Simulation summary

According to DD-PBE0 on HSE06 geometries, the Be-Be pair (BeGa–BeGa) in gallium nitride (charge -1, spin 1/2, about Cs symmetry, nucleus: Ga with 4 N at 1.93 to 1.98 Å, 2.88 Å from the atom with the most spin) (remark: the isotropic part lacks core polarization) has an isotropic ⁶⁹Ga hyperfine coupling a of -7.11 MHz and an axial ⁶⁹Ga hyperfine coupling b (A∥ = a + 2b) of 0.27 MHz.